According to rVV10, C4HN5 (P2_1/c) (ε_[100] = +0.5%, uniaxial) has an electron effective mass of 2.47 mₑ.